First-principles data

According to HSE06, a neutral phosphorus vacancy defect (site 1 of 4) in Ga4BNP4 [Cm, no. 8] (calculated in a cell of 30 atoms) has a calculated largest gap near E_F of 0.797 eV, a calculated energy of the lowest unoccupied state relative to the highest occupied state of 0.797 eV, a total spin moment m_s of the cell of 1 μ_B and a maximum spin magnetic moment on a single atom of 0.177 μ_B.
According to PBEsol, half-Heusler ZrPdGe(1 1 0) [F-43m, no. 216] (4.3 Å thick film) has an ionization potential of 4.05 eV.
According to PBEsol, Sr2Sn3O8(1 1 0) [C2/m, no. 12] (11.1 Å thick film) has a calculated VBM–CBM gap of 1.99 eV.
At the SevenNet-l3i5+D3(BJ) (machine-learned potential) level, Al2CO [I-42d] shows a G_VRH of 70.52 GPa, an E_VRH of 186.9 GPa, an elastic modulus C11 of 221.0 GPa, an elastic modulus C12 of 161.6 GPa, an elastic modulus C13 of 142.8 GPa and an elastic modulus C33 of 271.1 GPa.
At the MS0 level, Ti3Fe2Al(1 0 1) [P4/mmm, no. 123] (11.1 Å thick film) shows a WF of 3.71 eV.
Measurements on undoped AlN (2H, P63mc) find a band gap of 6.2 eV (300 K). At the HSE06 level, aluminum-site chromium in B1 aluminium nitride (1 of 27 replaced) shows a calculated largest gap near E_F of 4.657 eV, a calculated energy of the lowest unoccupied state relative to the highest occupied state of 4.657 eV, a total spin moment m_s of the cell of 3 μ_B and a maximum spin magnetic moment on a single atom of 2.591 μ_B.
According to HSE06, the (100) surface of ScAlO3 perovskite [Pnma] (10.4 Å film) has a calculated VBM–CBM gap of 4.88 eV.
At the r²SCAN-L level, zirconium-site tin in Zr2Si (dizirconium silicide) [I4/mcm, no. 140] (1 of 16 replaced) shows an electronic DOS in a window of about ±0.4 eV centered on the Fermi energy of 0.580 states/eV per atom.